Calculated properties

- tetragonal Co5NiIn2 (space group No. 139): GGA-PBEsol (remark: doubtful: the cell and its end members may not have kept one structure) excess enthalpy over a mechanical mixture of Pm-3m Ni3In and Pm-3m Co3In 3.018 meV/atom